Relaxed structures from a DFT study of the etch step (*O)3Si(CH3) + HF(g) + NH3(g) → (*O)3SiF + CH4(g) + NH3(g) (HF replacing CH3, with NH3 as the proton's relay) on α-cristobalite SiO2(101) with 4.9 Si-CH3 per nm²

They can include metastable forms, forms that only their symmetry keeps from distorting, and reference structures, such as a clean host or a free molecule. Many lattices were held, and may come from another functional. Learned potentials proposed many of the starting structures, and made any amorphous part.

A slab (8 C, 1 F, 36 H, 1 N, 56 O and 32 Si atoms), relaxed in r2SCAN+rVV10 with the first 40 atoms held:
134
Lattice="12.8567 0 0 -2.0524 12.6918 0 0 0 25" pbc="T T F"
H 7.08 2.814 6
H 3.353 5.987 6
H -0.375 9.16 6
H 8.755 12.333 6
H 1.73 0.184 6.474
H 10.859 3.357 6.474
H 7.132 6.53 6.474
H 3.405 9.703 6.474
O 5.86 1.102 7.332
O 2.133 4.275 7.332
O 11.262 7.448 7.332
O 7.535 10.621 7.332
Si 6.589 2.542 7.355
Si 2.862 5.715 7.355
Si -0.866 8.888 7.355
Si 8.264 12.061 7.355
Si 2.254 0.295 7.843
O 9.267 0.518 7.774
Si 11.383 3.467 7.843
O 5.539 3.691 7.774
Si 7.656 6.64 7.843
O 1.812 6.864 7.774
Si 3.929 9.813 7.843
O 10.941 10.037 7.774
O 0 2.816 7.898
O 9.129 5.989 7.898
O 5.402 9.162 7.898
O 1.675 12.335 7.898
Si 5.232 0.017 8.345
O 2.383 1.84 8.29
Si 1.505 3.19 8.345
O 11.512 5.013 8.29
Si 10.634 6.363 8.345
O 7.785 8.186 8.29
Si 6.907 9.536 8.345
O 4.058 11.358 8.29
O 7.806 2.577 8.414
O 4.078 5.75 8.414
O 0.351 8.923 8.414
O 9.481 12.096 8.414
Si 9.104 1.72 8.843
Si 5.375 4.894 8.842
Si 1.649 8.066 8.842
Si 10.778 11.239 8.843
O 10.409 2.673 8.868
O 6.683 5.845 8.867
O 2.954 9.02 8.867
O -0.772 12.191 8.868
O 5.265 0.638 9.838
O 1.549 3.83 9.833
O 10.693 6.962 9.842
O 6.952 10.153 9.842
O 8.905 1.115 10.327
O 5.155 4.302 10.323
O 1.436 7.473 10.325
O 10.554 10.657 10.33
Si 4.729 0.38 11.337
O 0.24 2.126 11.302
Si 0.999 3.555 11.323
Si 10.138 6.73 11.337
Si 6.409 9.893 11.341
O 9.354 5.321 11.408
O 5.656 8.468 11.37
O 1.921 11.646 11.38
O 9.134 7.944 11.684
O 5.378 11.068 11.746
Si 9.533 1.288 11.802
O 3.696 1.547 11.755
O 7.256 3.772 11.831
Si 5.796 4.464 11.796
O -0.037 4.712 11.766
O 3.544 6.958 11.839
Si 2.08 7.633 11.798
O -0.202 10.127 11.837
Si -1.66 10.816 11.802
O 11.002 0.618 11.897
O 9.675 2.842 12.221
O 5.96 6.014 12.229
O 2.219 9.188 12.229
O -1.496 12.37 12.236
Si 12.513 1.028 12.341
O 5.957 0.431 12.392
O 2.199 3.568 12.411
Si 8.739 4.168 12.37
O 11.343 6.763 12.417
Si 5.034 7.347 12.368
O 7.617 9.934 12.424
Si 1.291 10.516 12.361
O 4.816 3.722 12.841
O 1.105 6.881 12.84
Si 8.936 9.069 12.839
O 8.573 0.515 12.857
Si 3.528 2.736 12.852
Si -0.196 5.913 12.856
O 10.209 10.095 12.866
Si 5.195 12.247 12.851
C 12.566 1.69 14.071
C 8.659 4.662 14.143
C 4.962 7.92 14.115
C 1.195 11.088 14.112
H 0.456 2.48 14.169
H 4.159 8.655 14.227
H 0.323 11.737 14.233
H 11.599 2.119 14.35
H 7.791 5.302 14.322
H 7.9 12.235 14.284
H 2.072 11.655 14.428
H 9.546 5.204 14.477
H 8.027 7.502 14.465
C 8.783 8.289 14.489
H 5.885 8.387 14.465
C 3.36 2.091 14.566
C -0.381 5.292 14.578
H 4.074 10.96 14.602
H 9.301 11.449 14.581
C 4.955 11.603 14.552
H 2.552 1.364 14.661
H 11.695 4.534 14.667
H -0.036 0.911 14.794
H 8.547 3.772 14.769
H 4.736 7.081 14.781
H 9.738 7.821 14.752
H 1.076 10.236 14.788
H 4.291 1.601 14.868
H 0.559 4.852 14.922
H 5.8 11.011 14.909
N 8.494 11.876 15.03
H 3.171 2.906 15.27
H -0.627 6.117 15.254
H 8.503 8.982 15.285
H 4.809 12.424 15.261
H 8.826 12.676 15.557
H 7.747 10.93 15.985
F 7.256 10.307 16.585

A slab (8 C, 1 F, 36 H, 1 N, 56 O and 32 Si atoms), relaxed in r2SCAN+rVV10 with the first 40 atoms held:
134
Lattice="12.8567 0 0 -2.0524 12.6918 0 0 0 25" pbc="T T F"
H 7.08 2.814 6
H 3.353 5.987 6
H -0.375 9.16 6
H 8.755 12.333 6
H 1.73 0.184 6.474
H 10.859 3.357 6.474
H 7.132 6.53 6.474
H 3.405 9.703 6.474
O 5.86 1.102 7.332
O 2.133 4.275 7.332
O 11.262 7.448 7.332
O 7.535 10.621 7.332
Si 6.589 2.542 7.355
Si 2.862 5.715 7.355
Si -0.866 8.888 7.355
Si 8.264 12.061 7.355
Si 2.254 0.295 7.843
O 9.267 0.518 7.774
Si 11.383 3.467 7.843
O 5.539 3.691 7.774
Si 7.656 6.64 7.843
O 1.812 6.864 7.774
Si 3.929 9.813 7.843
O 10.941 10.037 7.774
O 0 2.816 7.898
O 9.129 5.989 7.898
O 5.402 9.162 7.898
O 1.675 12.335 7.898
Si 5.232 0.017 8.345
O 2.383 1.84 8.29
Si 1.505 3.19 8.345
O 11.512 5.013 8.29
Si 10.634 6.363 8.345
O 7.785 8.186 8.29
Si 6.907 9.536 8.345
O 4.058 11.358 8.29
O 7.806 2.577 8.414
O 4.078 5.75 8.414
O 0.351 8.923 8.414
O 9.481 12.096 8.414
Si 9.104 1.721 8.84
Si 5.376 4.894 8.844
Si 1.648 8.065 8.84
Si 10.78 11.239 8.847
O 10.409 2.673 8.869
O 6.682 5.846 8.866
O 2.953 9.019 8.867
O -0.772 12.192 8.866
O 5.263 0.633 9.842
O 1.541 3.816 9.839
O 10.676 6.972 9.843
O 6.955 10.157 9.838
O 8.89 1.117 10.322
O 5.166 4.307 10.33
O 1.426 7.448 10.31
O 10.58 10.658 10.338
Si 4.697 0.361 11.328
O 0.241 2.101 11.317
Si 0.99 3.533 11.331
Si 10.127 6.707 11.337
O 5.652 8.426 11.313
Si 6.398 9.853 11.319
O 9.363 5.284 11.364
O 1.898 11.626 11.353
O 9.102 7.89 11.736
O 5.339 11.013 11.721
Si 9.53 1.273 11.795
O 3.678 1.529 11.759
Si 5.791 4.455 11.812
O -0.049 4.691 11.769
O 3.534 6.927 11.822
Si 2.07 7.607 11.78
Si -1.662 10.814 11.826
O 10.99 0.595 11.865
O 7.253 3.771 11.864
O -0.203 10.125 11.904
O 9.656 2.818 12.239
O 2.227 9.164 12.185
O 5.941 6.001 12.269
Si 5.017 7.339 12.345
O -1.508 12.363 12.27
O 5.923 0.386 12.398
Si 12.487 1.016 12.363
O 2.193 3.56 12.415
Si 8.748 4.165 12.369
O 11.332 6.737 12.418
O 7.587 9.901 12.414
Si 1.313 10.495 12.366
O 8.549 0.476 12.815
O 4.811 3.693 12.841
O 1.096 6.866 12.828
Si 8.917 9.063 12.847
Si 5.19 12.234 12.754
Si 3.513 2.72 12.859
Si -0.203 5.893 12.857
O 10.193 10.068 12.852
C 12.428 1.697 14.068
H 11.661 2.476 14.1
C 8.729 4.742 14.12
C 4.941 8.011 14.058
H 4.241 8.852 14.092
C 1.369 11.038 14.122
F 5.006 11.639 14.213
H 7.791 5.262 14.336
H 9.55 5.428 14.34
H 0.697 11.884 14.287
H 7.98 12.054 14.301
H 0.516 2.149 14.374
H 5.909 8.377 14.408
H 2.377 11.336 14.426
C 8.735 8.367 14.541
C 3.355 2.073 14.573
C -0.363 5.295 14.588
H 8.016 7.545 14.558
H 2.512 1.39 14.688
H 6.781 2.13 14.666
H 11.647 4.623 14.735
H 12.135 0.937 14.797
H 8.801 3.892 14.804
H 4.59 7.248 14.758
H 1.048 10.221 14.774
H 4.267 1.539 14.852
H 0.545 4.761 14.883
H 9.696 7.977 14.888
H 8.397 9.127 15.25
H 3.224 2.897 15.28
H -0.483 6.146 15.266
H 8.998 11.34 15.35
N 8.246 12.017 15.281
H 8.15 1.553 15.652
C 7.097 1.837 15.67
H 7.448 11.623 15.77
H 6.505 0.984 16.002
H 6.948 2.674 16.352

A slab (8 C, 1 F, 36 H, 1 N, 56 O and 32 Si atoms), relaxed in r2SCAN+rVV10 with the first 40 atoms held:
134
Lattice="12.8567 0 0 -2.0524 12.6918 0 0 0 25" pbc="T T F"
H 7.08 2.814 6
H 3.353 5.987 6
H -0.375 9.16 6
H 8.755 12.333 6
H 1.73 0.184 6.474
H 10.859 3.357 6.474
H 7.132 6.53 6.474
H 3.405 9.703 6.474
O 5.86 1.102 7.332
O 2.133 4.275 7.332
O 11.262 7.448 7.332
O 7.535 10.621 7.332
Si 6.589 2.542 7.355
Si 2.862 5.715 7.355
Si -0.866 8.888 7.355
Si 8.264 12.061 7.355
Si 2.254 0.295 7.843
O 9.267 0.518 7.774
Si 11.383 3.467 7.843
O 5.539 3.691 7.774
Si 7.656 6.64 7.843
O 1.812 6.864 7.774
Si 3.929 9.813 7.843
O 10.941 10.037 7.774
O 0 2.816 7.898
O 9.129 5.989 7.898
O 5.402 9.162 7.898
O 1.675 12.335 7.898
Si 5.232 0.017 8.345
O 2.383 1.84 8.29
Si 1.505 3.19 8.345
O 11.512 5.013 8.29
Si 10.634 6.363 8.345
O 7.785 8.186 8.29
Si 6.907 9.536 8.345
O 4.058 11.358 8.29
O 7.806 2.577 8.414
O 4.078 5.75 8.414
O 0.351 8.923 8.414
O 9.481 12.096 8.414
Si 9.104 1.721 8.84
Si 5.376 4.894 8.841
Si 1.649 8.067 8.841
Si 10.778 11.238 8.842
O 10.41 2.673 8.868
O 6.682 5.846 8.868
O 2.954 9.019 8.867
O -0.773 12.192 8.866
O 5.278 0.63 9.843
O 1.547 3.802 9.844
O 10.672 6.98 9.842
O 6.956 10.151 9.84
O 8.89 1.133 10.328
O 5.162 4.292 10.32
O 1.438 7.465 10.321
O 10.564 10.635 10.319
Si 4.739 0.361 11.34
Si 1.011 3.528 11.342
Si 10.139 6.714 11.343
Si 6.429 9.884 11.342
O 0.257 2.101 11.363
O 9.393 5.28 11.364
O 5.655 8.468 11.37
O 1.934 11.628 11.37
O 5.403 11.066 11.75
O 10.998 0.596 11.839
Si 9.541 1.285 11.794
O 3.711 1.533 11.757
O 7.274 3.763 11.826
Si 5.811 4.451 11.788
O -0.023 4.693 11.767
O 3.554 6.934 11.821
Si 2.091 7.617 11.788
O 9.103 7.87 11.776
O -0.173 10.102 11.813
Si -1.64 10.778 11.79
O 5.974 6.004 12.215
O 2.247 9.169 12.223
O -1.487 12.333 12.217
O 9.69 2.83 12.258
O 5.95 0.395 12.418
Si 12.499 0.97 12.352
O 2.221 3.56 12.42
Si 8.759 4.165 12.352
O 11.358 6.741 12.41
Si 5.041 7.331 12.35
O 7.636 9.916 12.414
Si 1.311 10.494 12.35
O 4.839 3.706 12.84
Si -0.181 5.896 12.85
O 1.12 6.865 12.836
O 10.257 10.024 12.837
O 8.555 0.553 12.854
Si 3.546 2.724 12.851
Si 8.948 9.067 12.876
Si 5.217 12.24 12.851
C 12.436 1.539 14.103
C 8.662 4.751 14.1
C 4.963 7.886 14.108
C 1.23 11.054 14.107
H 11.692 2.336 14.19
H 7.851 5.478 14.194
H 0.37 11.713 14.248
H 4.078 8.51 14.259
H 9.58 5.236 14.439
H 5.838 8.469 14.408
H 2.125 11.598 14.418
H 0.533 1.94 14.453
C 3.395 2.073 14.567
C -0.355 5.266 14.571
C 8.77 8.441 14.59
H 4.304 10.789 14.615
C 5.047 11.587 14.563
H 2.625 1.306 14.658
H 11.675 4.561 14.672
H 7.949 7.729 14.693
H 12.143 0.708 14.753
H 9.029 1.21 14.801
H 8.441 3.917 14.774
H 4.881 7.024 14.777
H 1.103 10.196 14.774
H 4.347 1.626 14.87
H 0.563 4.752 14.871
H 9.693 7.939 14.897
H 6.005 11.186 14.911
H 3.165 2.878 15.271
H -0.521 6.092 15.268
H 8.598 9.283 15.267
H 4.734 12.373 15.258
F 8.478 11.557 15.747
N 9.392 1.135 15.75
H 8.037 12.444 15.793
H 10.035 1.904 15.905
H 8.619 1.239 16.397

A slab (8 C, 1 F, 36 H, 1 N, 56 O and 32 Si atoms), relaxed in r2SCAN+rVV10 with the first 40 atoms held:
134
Lattice="12.8567 0 0 -2.0524 12.6918 0 0 0 25" pbc="T T F"
H 7.08 2.814 6
H 3.353 5.987 6
H -0.375 9.16 6
H 8.755 12.333 6
H 1.73 0.184 6.474
H 10.859 3.357 6.474
H 7.132 6.53 6.474
H 3.405 9.703 6.474
O 5.86 1.102 7.332
O 2.133 4.275 7.332
O 11.262 7.448 7.332
O 7.535 10.621 7.332
Si 6.589 2.542 7.355
Si 2.862 5.715 7.355
Si -0.866 8.888 7.355
Si 8.264 12.061 7.355
Si 2.254 0.295 7.843
O 9.267 0.518 7.774
Si 11.383 3.467 7.843
O 5.539 3.691 7.774
Si 7.656 6.64 7.843
O 1.812 6.864 7.774
Si 3.929 9.813 7.843
O 10.941 10.037 7.774
O 0 2.816 7.898
O 9.129 5.989 7.898
O 5.402 9.162 7.898
O 1.675 12.335 7.898
Si 5.232 0.017 8.345
O 2.383 1.84 8.29
Si 1.505 3.19 8.345
O 11.512 5.013 8.29
Si 10.634 6.363 8.345
O 7.785 8.186 8.29
Si 6.907 9.536 8.345
O 4.058 11.358 8.29
O 7.806 2.577 8.414
O 4.078 5.75 8.414
O 0.351 8.923 8.414
O 9.481 12.096 8.414
Si 9.104 1.723 8.843
Si 5.375 4.893 8.839
Si 1.649 8.066 8.842
Si 10.779 11.239 8.84
O 10.411 2.673 8.869
O 6.682 5.844 8.867
O 2.954 9.019 8.867
O -0.774 12.192 8.868
O 5.274 0.633 9.841
O 1.554 3.807 9.843
O 10.666 6.968 9.848
O 6.959 10.153 9.841
O 8.898 1.145 10.337
O 5.147 4.284 10.311
O 1.436 7.463 10.321
O 10.566 10.629 10.316
Si 4.752 0.342 11.341
O 0.297 2.073 11.336
Si 1.04 3.509 11.343
O 5.691 8.415 11.332
Si 6.428 9.848 11.334
O 9.462 5.208 11.377
Si 10.163 6.664 11.352
O 1.955 11.601 11.354
O 11.019 0.601 11.836
Si 9.54 1.245 11.812
O 3.717 1.494 11.789
O 7.285 3.747 11.756
Si 5.817 4.422 11.772
O -0.011 4.652 11.792
O 3.567 6.919 11.798
Si 2.104 7.599 11.785
O 9.102 7.794 11.809
O -0.162 10.086 11.805
Si -1.629 10.757 11.781
O 5.376 10.988 11.773
O 5.986 5.972 12.206
O 2.252 9.147 12.235
O -1.487 12.306 12.234
Si 12.525 0.963 12.336
Si 5.057 7.3 12.327
Si 1.324 10.48 12.343
O 5.98 0.369 12.394
O 9.647 2.774 12.356
O 2.245 3.535 12.421
Si 8.742 4.135 12.36
O 11.391 6.726 12.406
O 7.645 9.876 12.405
O 8.601 0.428 12.842
O 4.861 3.677 12.828
O 1.15 6.831 12.836
O 10.265 9.986 12.822
Si 3.57 2.697 12.877
Si -0.157 5.872 12.858
Si 8.957 9.027 12.86
Si 5.214 12.187 12.859
H 8.002 5.728 14.021
C 12.492 1.565 14.079
C 8.55 4.784 14.074
C 4.987 7.874 14.08
C 1.233 11.062 14.092
H 11.81 2.415 14.162
H 4.108 8.507 14.23
H 0.365 11.715 14.217
H 0.619 1.899 14.417
H 5.866 8.456 14.366
H 2.117 11.626 14.398
C 3.425 2.081 14.599
H 9.498 4.98 14.582
C -0.344 5.269 14.587
C 8.795 8.456 14.603
H 4.221 10.796 14.626
C 5.005 11.554 14.573
H 2.702 1.27 14.699
H 9.492 2.19 14.701
H 7.951 4.098 14.681
H 11.651 4.607 14.703
H 12.148 0.777 14.756
H 4.906 7.019 14.757
H 7.928 7.815 14.769
H 1.115 10.214 14.772
H 4.404 1.721 14.931
H 0.549 4.715 14.89
H 9.688 7.894 14.891
H 5.932 11.087 14.922
H 9.338 0.696 15.315
H 3.133 2.89 15.275
H -0.467 6.111 15.274
H 8.713 9.316 15.274
H 4.741 12.371 15.251
N 9.154 1.675 15.509
H 7.637 1.918 15.625
F 6.657 2.078 15.648
H 9.703 1.952 16.315

A slab (8 C, 1 F, 36 H, 1 N, 56 O and 32 Si atoms), relaxed in r2SCAN+rVV10 with the first 40 atoms held:
134
Lattice="12.8567 0 0 -2.0524 12.6918 0 0 0 25" pbc="T T F"
H 7.08 2.814 6
H 3.353 5.987 6
H -0.375 9.16 6
H 8.755 12.333 6
H 1.73 0.184 6.474
H 10.859 3.357 6.474
H 7.132 6.53 6.474
H 3.405 9.703 6.474
O 5.86 1.102 7.332
O 2.133 4.275 7.332
O 11.262 7.448 7.332
O 7.535 10.621 7.332
Si 6.589 2.542 7.355
Si 2.862 5.715 7.355
Si -0.866 8.888 7.355
Si 8.264 12.061 7.355
Si 2.254 0.295 7.843
O 9.267 0.518 7.774
Si 11.383 3.467 7.843
O 5.539 3.691 7.774
Si 7.656 6.64 7.843
O 1.812 6.864 7.774
Si 3.929 9.813 7.843
O 10.941 10.037 7.774
O 0 2.816 7.898
O 9.129 5.989 7.898
O 5.402 9.162 7.898
O 1.675 12.335 7.898
Si 5.232 0.017 8.345
O 2.383 1.84 8.29
Si 1.505 3.19 8.345
O 11.512 5.013 8.29
Si 10.634 6.363 8.345
O 7.785 8.186 8.29
Si 6.907 9.536 8.345
O 4.058 11.358 8.29
O 7.806 2.577 8.414
O 4.078 5.75 8.414
O 0.351 8.923 8.414
O 9.481 12.096 8.414
Si 9.104 1.721 8.84
Si 5.376 4.894 8.841
Si 1.649 8.066 8.841
Si 10.778 11.238 8.842
O 10.409 2.673 8.868
O 6.682 5.845 8.867
O 2.954 9.019 8.867
O -0.773 12.192 8.867
O 5.277 0.632 9.842
O 1.55 3.803 9.844
O 10.675 6.983 9.841
O 6.957 10.15 9.841
O 8.89 1.131 10.327
O 5.161 4.293 10.32
O 1.439 7.465 10.321
O 10.562 10.634 10.319
Si 4.741 0.361 11.34
Si 1.015 3.528 11.341
Si 10.141 6.714 11.341
Si 6.433 9.883 11.343
O 0.262 2.1 11.36
O 9.394 5.28 11.354
O 5.661 8.466 11.373
O 1.939 11.625 11.367
O 11.001 0.597 11.836
Si 9.544 1.285 11.791
O 3.711 1.529 11.762
O 7.276 3.762 11.821
Si 5.813 4.45 11.788
O -0.02 4.691 11.768
O 3.556 6.935 11.822
Si 2.092 7.617 11.79
O 9.105 7.868 11.778
O -0.171 10.102 11.805
Si -1.639 10.777 11.788
O 5.408 11.065 11.751
O 5.974 6.002 12.217
O 2.247 9.168 12.224
O -1.484 12.333 12.213
Si 12.502 0.97 12.348
O 9.694 2.832 12.252
Si 8.762 4.166 12.344
Si 1.31 10.494 12.347
O 5.954 0.396 12.415
O 2.224 3.561 12.42
O 11.358 6.736 12.411
Si 5.043 7.331 12.352
O 7.64 9.916 12.416
O 4.844 3.702 12.84
O 1.121 6.864 12.837
O 10.262 10.022 12.838
Si 5.221 12.242 12.85
O 8.558 0.557 12.853
Si 3.549 2.722 12.854
Si -0.179 5.894 12.851
Si 8.952 9.067 12.878
C 12.441 1.541 14.099
C 8.667 4.755 14.09
C 4.963 7.886 14.11
C 1.221 11.054 14.101
H 11.685 2.327 14.187
H 7.855 5.481 14.183
H 4.111 8.559 14.242
H 0.39 11.753 14.225
H 0.533 1.959 14.441
H 9.585 5.241 14.427
H 5.862 8.417 14.43
H 2.134 11.554 14.432
C 3.397 2.078 14.572
C -0.35 5.26 14.572
C 8.779 8.436 14.592
H 4.299 10.806 14.623
C 5.052 11.594 14.564
H 2.612 1.326 14.669
H 11.677 4.557 14.67
H 7.966 7.716 14.694
H 12.165 0.708 14.753
H 9.026 1.241 14.796
H 8.446 3.923 14.767
H 4.817 7.028 14.772
H 1.039 10.201 14.762
H 4.341 1.613 14.869
H 0.566 4.742 14.868
H 9.707 7.942 14.895
H 6.007 11.183 14.906
H 3.186 2.889 15.275
H -0.515 6.084 15.272
H 8.6 9.274 15.271
H 4.752 12.387 15.258
F 8.482 11.571 15.645
N 9.402 1.148 15.739
H 8.043 12.456 15.729
H 10.043 1.916 15.904
H 8.637 1.232 16.398

A slab (8 C, 1 F, 36 H, 1 N, 56 O and 32 Si atoms), relaxed in r2SCAN+rVV10 with the first 40 atoms held:
134
Lattice="12.8567 0 0 -2.0524 12.6918 0 0 0 25" pbc="T T F"
H 7.08 2.814 6
H 3.353 5.987 6
H -0.375 9.16 6
H 8.755 12.333 6
H 1.73 0.184 6.474
H 10.859 3.357 6.474
H 7.132 6.53 6.474
H 3.405 9.703 6.474
O 5.86 1.102 7.332
O 2.133 4.275 7.332
O 11.262 7.448 7.332
O 7.535 10.621 7.332
Si 6.589 2.542 7.355
Si 2.862 5.715 7.355
Si -0.866 8.888 7.355
Si 8.264 12.061 7.355
Si 2.254 0.295 7.843
O 9.267 0.518 7.774
Si 11.383 3.467 7.843
O 5.539 3.691 7.774
Si 7.656 6.64 7.843
O 1.812 6.864 7.774
Si 3.929 9.813 7.843
O 10.941 10.037 7.774
O 0 2.816 7.898
O 9.129 5.989 7.898
O 5.402 9.162 7.898
O 1.675 12.335 7.898
Si 5.232 0.017 8.345
O 2.383 1.84 8.29
Si 1.505 3.19 8.345
O 11.512 5.013 8.29
Si 10.634 6.363 8.345
O 7.785 8.186 8.29
Si 6.907 9.536 8.345
O 4.058 11.358 8.29
O 7.806 2.577 8.414
O 4.078 5.75 8.414
O 0.351 8.923 8.414
O 9.481 12.096 8.414
Si 9.104 1.72 8.843
Si 5.375 4.894 8.841
Si 1.649 8.066 8.843
Si 10.777 11.239 8.843
O 10.409 2.674 8.868
O 6.683 5.845 8.867
O 2.954 9.02 8.867
O -0.772 12.19 8.868
O 5.263 0.638 9.838
O 1.549 3.829 9.833
O 10.691 6.963 9.842
O 6.954 10.153 9.842
O 8.907 1.117 10.329
O 5.156 4.299 10.321
O 1.437 7.474 10.325
O 10.551 10.657 10.33
Si 4.728 0.379 11.337
O 0.241 2.124 11.302
Si 0.999 3.554 11.323
Si 10.139 6.728 11.338
Si 6.41 9.892 11.34
O 9.359 5.316 11.406
O 5.657 8.467 11.367
O 1.922 11.644 11.38
O 9.132 7.937 11.692
O 5.378 11.067 11.744
Si 9.532 1.287 11.806
O 3.695 1.546 11.757
O 7.258 3.771 11.829
Si 5.798 4.462 11.793
O -0.038 4.71 11.766
O 3.545 6.959 11.838
Si 2.08 7.633 11.798
O -0.202 10.125 11.832
Si -1.661 10.814 11.801
O 11.001 0.618 11.902
O 9.674 2.84 12.229
O 5.962 6.013 12.223
O 2.217 9.187 12.233
O -1.496 12.368 12.236
Si 12.514 1.027 12.344
O 5.957 0.432 12.39
O 2.199 3.568 12.411
Si 8.74 4.168 12.37
O 11.346 6.762 12.417
Si 5.037 7.346 12.364
O 7.617 9.931 12.424
Si 1.288 10.516 12.36
O 4.818 3.721 12.839
O 1.108 6.876 12.84
Si 8.936 9.069 12.842
Si 5.194 12.245 12.849
O 8.572 0.511 12.857
Si 3.528 2.737 12.852
Si -0.195 5.91 12.856
O 10.21 10.094 12.865
C 12.57 1.69 14.073
C 8.654 4.676 14.141
C 4.97 7.913 14.114
C 1.185 11.09 14.109
H 0.468 2.474 14.171
H 4.169 8.649 14.232
H 0.325 11.757 14.221
H 11.606 2.129 14.347
H 7.775 5.301 14.313
H 7.909 12.226 14.28
H 2.071 11.638 14.436
H 9.531 5.237 14.469
H 8.044 7.5 14.482
C 8.786 8.301 14.5
H 5.896 8.377 14.463
C 4.949 11.596 14.547
C 3.362 2.099 14.569
C -0.38 5.291 14.578
H 4.073 10.945 14.589
H 9.309 11.457 14.619
H 2.559 1.367 14.669
H 11.683 4.547 14.671
H -0.042 0.911 14.798
H 8.558 3.789 14.775
H 4.745 7.072 14.775
H 9.747 7.854 14.774
H 1.041 10.241 14.784
H 4.297 1.618 14.874
H 0.554 4.834 14.916
H 5.797 11.009 14.905
N 8.491 11.887 15.044
H 3.168 2.918 15.267
H -0.608 6.119 15.255
H 8.489 8.998 15.287
H 4.791 12.412 15.259
H 10.859 0.007 15.563
H 7.74 10.941 15.996
F 7.247 10.315 16.592

A slab (7 C, 1 F, 29 H, 56 O and 32 Si atoms), relaxed in r2SCAN+rVV10 with the first 40 atoms held:
125
Lattice="12.8567 0 0 -2.0524 12.6918 0 0 0 25" pbc="T T F"
H 7.08 2.814 6
H 3.353 5.987 6
H -0.375 9.16 6
H 8.755 12.333 6
H 1.73 0.184 6.474
H 10.859 3.357 6.474
H 7.132 6.53 6.474
H 3.405 9.703 6.474
O 5.86 1.102 7.332
O 2.133 4.275 7.332
O 11.262 7.448 7.332
O 7.535 10.621 7.332
Si 6.589 2.542 7.355
Si 2.862 5.715 7.355
Si -0.866 8.888 7.355
Si 8.264 12.061 7.355
Si 2.254 0.295 7.843
O 9.267 0.518 7.774
Si 11.383 3.467 7.843
O 5.539 3.691 7.774
Si 7.656 6.64 7.843
O 1.812 6.864 7.774
Si 3.929 9.813 7.843
O 10.941 10.037 7.774
O 0 2.816 7.898
O 9.129 5.989 7.898
O 5.402 9.162 7.898
O 1.675 12.335 7.898
Si 5.232 0.017 8.345
O 2.383 1.84 8.29
Si 1.505 3.19 8.345
O 11.512 5.013 8.29
Si 10.634 6.363 8.345
O 7.785 8.186 8.29
Si 6.907 9.536 8.345
O 4.058 11.358 8.29
O 7.806 2.577 8.414
O 4.078 5.75 8.414
O 0.351 8.923 8.414
O 9.481 12.096 8.414
Si 9.103 1.72 8.842
Si 5.376 4.894 8.843
Si 1.648 8.065 8.84
Si 10.78 11.239 8.844
O 10.409 2.672 8.868
O 6.682 5.846 8.866
O 2.953 9.019 8.867
O -0.773 12.194 8.866
O 5.268 0.642 9.837
O 1.548 3.806 9.842
O 10.674 6.976 9.843
O 6.954 10.16 9.837
O 8.885 1.124 10.326
O 5.165 4.305 10.328
O 1.431 7.449 10.312
O 10.583 10.644 10.328
Si 4.718 0.372 11.328
Si 1.007 3.541 11.34
Si 10.141 6.711 11.343
O 5.665 8.44 11.328
Si 6.418 9.864 11.328
O 0.251 2.115 11.364
O 9.391 5.281 11.374
O 1.926 11.634 11.358
O 5.367 11.026 11.745
O 11 0.595 11.83
Si 9.539 1.275 11.795
O 3.694 1.537 11.761
O 7.269 3.773 11.838
Si 5.805 4.457 11.803
O -0.026 4.709 11.759
O 3.55 6.928 11.814
Si 2.087 7.611 11.778
O 9.108 7.877 11.766
Si -1.638 10.801 11.806
O -0.175 10.124 11.868
O 9.675 2.82 12.246
O 2.251 9.168 12.178
O -1.489 12.355 12.236
O 5.959 6.005 12.255
Si 5.031 7.34 12.345
O 5.95 0.408 12.388
Si 12.489 0.991 12.356
O 2.214 3.574 12.42
Si 8.758 4.162 12.364
O 11.355 6.751 12.415
O 7.618 9.91 12.408
Si 1.332 10.496 12.355
O 8.566 0.499 12.836
O 4.832 3.701 12.843
O 1.117 6.875 12.837
O 10.233 10.053 12.841
Si 5.211 12.254 12.769
Si 3.533 2.729 12.859
Si -0.183 5.903 12.853
Si 8.941 9.072 12.857
C 12.4 1.568 14.104
C 8.695 4.739 14.117
C 4.947 7.991 14.065
H 4.244 8.828 14.111
C 1.364 11.028 14.115
H 11.586 2.289 14.212
F 4.993 11.683 14.231
H 7.783 5.32 14.283
H 0.684 11.866 14.281
H 0.463 2.053 14.439
H 9.545 5.371 14.382
H 5.912 8.356 14.422
H 2.367 11.33 14.43
C 3.368 2.081 14.571
C -0.359 5.265 14.57
C 8.766 8.439 14.575
H 2.537 1.38 14.672
H 11.656 4.579 14.675
H 8.018 7.648 14.651
H 12.194 0.725 14.771
H 8.676 3.886 14.801
H 4.598 7.217 14.754
H 1.044 10.202 14.757
H 4.285 1.558 14.858
H 0.55 4.731 14.862
H 9.722 8.032 14.917
H 3.212 2.899 15.281
H -0.502 6.092 15.272
H 8.481 9.248 15.254
